First-principles data

formula & space group & case & theory & remark & result \\
\hline
DyRu₂BP & Cmcm & - & DFT-HSE06 & - & density of states within about 0.2 eV of the Fermi level 0.343 states/eV per atom; spin polarisation near the Fermi level -1.76 %; largest spin moment on one atom 5.016 μB \\
TiSnSSe$_{3}$ & #8 & +2% (100) biaxial strain, out-of-plane dimension fixed & r2SCAN-L & - & density of states within about 0.2 eV of the Fermi level 0.267 states/eV per atom \\
BaPtN & #131 & +4.5% shear, axes [100] and [001] & DFT-r2SCAN & - & density of states within about 0.2 eV of the Fermi level 0.284 states/eV per atom; energy relative to the unstrained cell 4.408 meV/atom; shear stress 1.492 GPa \\
LaPd$_{2}$Ga & #194 & - & PBEsol+SOC & - & density of states within about 0.2 eV of the Fermi level 0.532 states/eV per atom \\
SmIrAl$_{6}$ & #123 & - & DFT-PBEsol & not the ground state & density of states within about 0.2 eV of the Fermi level 1.529 states/eV per atom; spin polarisation near the Fermi level 76.88 %; largest spin moment on one atom 5.422 μB \\
Mo5Cr3 & Cmmm & - & DFT (LDA) & - & density of states within about 0.2 eV of the Fermi level 0.711 states/eV per atom \\
Hf$_{4}$PtPd & #123 & - & SCAN & - & density of states within about 0.2 eV of the Fermi level 0.529 states/eV per atom \\
MoAu$_{5}$ & #189 & +2% (0001) biaxial strain & DFT-HSE06 & doubtful: the cells may be in different spin or electronic states, so their differences needn't come from the stated change & density of states within about 0.2 eV of the Fermi level 0.387 states/eV per atom; spin polarisation near the Fermi level -4.58 %; largest spin moment on one atom 2.835 μB; energy relative to the unstrained cell -5.274 meV/atom; mean in-plane stress, positive in tension 0.056 GPa \\